DFT results

Task: estimate the GGA-PBEsol result for the Sn_Pb defect in Li6PtPb2 (P-62m, hexagonal) (1 in every 6 substituted) (remark: doubtful: the cells may differ in a second way, such as a distortion that only some of them made, so their differences needn't come from the stated change).
Answer: mean dopant–neighbour distance over the 11 closest atoms 2.922 Å